Calculated properties

At the PET-MAD-S 1.6+D3(BJ) (machine-learned potential) level, BeCd3Zn6S10 in Pm shows a Hill shear modulus of 27.29 GPa, a Young's modulus E in the Hill approximation of 72.77 GPa, an isotropic Poisson ratio (VRH) of 0.333, a longitudinal sound velocity v_l (polycrystalline) of 5.016 km s⁻¹, a shear sound speed (polycrystalline) of 2.508 km s⁻¹ and a Θ_D (elastic) of 307.2 K.
At the MACE-MPA-0 (machine-learned potential) level, MgNi2Al in Fm-3m shows a Hill shear modulus of 56.07 GPa, a Young's modulus E in the Hill approximation of 146.2 GPa, a relative energy vs. the P4/mmm polymorph of 12.52 meV per atom, an isotropic Poisson ratio (VRH) of 0.304, a longitudinal sound velocity v_l (polycrystalline) of 6.083 km s⁻¹ and a shear sound speed (polycrystalline) of 3.228 km s⁻¹.
According to vdW-DF3-opt1, BaPbCl in R-3m has a Hill shear modulus of 14.62 GPa, a Young's modulus E in the Hill approximation of 38.38 GPa, an elastic tensor component C11 of 54.64 GPa, an elastic tensor component C12 of 30.51 GPa, an elastic tensor component C13 of 23.28 GPa and an elastic tensor component C33 of 46.64 GPa.
According to MACE-MPA-0 (machine-learned potential), Fe2Ru5Si in Pbam (remark: not the ground state) has a Hill shear modulus of 112.6 GPa, a Young's modulus E in the Hill approximation of 295.4 GPa, an isotropic Poisson ratio (VRH) of 0.312, a longitudinal sound velocity v_l (polycrystalline) of 6.359 km s⁻¹, a shear sound speed (polycrystalline) of 3.323 km s⁻¹ and a Θ_D (elastic) of 469.1 K.
At the MACE-MPA-0 (machine-learned potential) level, MoFe2Pt3 in P4/mmm shows a Hill shear modulus of 108.7 GPa, a Young's modulus E in the Hill approximation of 281.9 GPa, an elastic tensor component C11 of 426.8 GPa, an elastic tensor component C12 of 123.1 GPa, an elastic tensor component C13 of 165.2 GPa and an elastic tensor component C33 of 321.9 GPa.
According to PET-OMAD-S (machine-learned potential), Cd2Zn3Ga3 in R32 has a Hill shear modulus of 7.66 GPa, a Young's modulus E in the Hill approximation of 22.09 GPa, an elastic tensor component C11 of 73.01 GPa, an elastic tensor component C12 of 55.89 GPa, an elastic tensor component C13 of 60.11 GPa and an elastic tensor component C33 of 68.83 GPa.
According to PET-MAD-S 1.6 (machine-learned potential), Cs2TiClBr5 in I4mm (with the lattice vectors of Cs2HfClBr5) has a Hill shear modulus of 5.38 GPa, a Young's modulus E in the Hill approximation of 13.40 GPa, an elastic tensor component C11 of 16.70 GPa, an elastic tensor component C12 of 3.87 GPa, an elastic tensor component C13 of 5.87 GPa and an elastic tensor component C33 of 14.18 GPa.
At the PET-OMat-S (machine-learned potential) level, Ag2HgSiSe3Te in Cm shows a Hill shear modulus of 14.20 GPa, a Young's modulus E in the Hill approximation of 38.27 GPa, an isotropic Poisson ratio (VRH) of 0.347, a longitudinal sound velocity v_l (polycrystalline) of 3.184 km s⁻¹, a shear sound speed (polycrystalline) of 1.541 km s⁻¹ and a Θ_D (elastic) of 169.7 K.
According to PET-OMat-S (machine-learned potential), Co3Ni2 in P4/mmm has a Hill shear modulus of 94.71 GPa, a Young's modulus E in the Hill approximation of 242.2 GPa, an elastic tensor component C11 of 353.3 GPa, an elastic tensor component C12 of 62.89 GPa, an elastic tensor component C13 of 136.7 GPa and an elastic tensor component C33 of 261.7 GPa.
At the PET-MAD-S 1.6 (machine-learned potential) level, ScAuSn in P-6m2 shows a Hill shear modulus of 31.25 GPa, a Young's modulus E in the Hill approximation of 83.65 GPa, a relative energy vs. the P-62m polymorph of 20.84 meV per atom, an isotropic Poisson ratio (VRH) of 0.339, a longitudinal sound velocity v_l (polycrystalline) of 3.650 km s⁻¹ and a shear sound speed (polycrystalline) of 1.804 km s⁻¹.
According to MACE-MPA-0 (machine-learned potential), Y6As2P3Te in C2/m (with the lattice vectors of La6As2P3Te) has a Hill shear modulus of 31.81 GPa, a Young's modulus E in the Hill approximation of 71.27 GPa, an isotropic Poisson ratio (VRH) of 0.120, a longitudinal sound velocity v_l (polycrystalline) of 4.161 km s⁻¹, a shear sound speed (polycrystalline) of 2.735 km s⁻¹ and a Θ_D (elastic) of 288.9 K.
According to SevenNet-0 (machine-learned potential), RbScTe2 in P6_3/mmc has a Hill shear modulus of 11.74 GPa, a Young's modulus E in the Hill approximation of 30.49 GPa, an elastic tensor component C11 of 39.82 GPa, an elastic tensor component C12 of 16.34 GPa, an elastic tensor component C13 of 17.79 GPa and an elastic tensor component C33 of 44.40 GPa.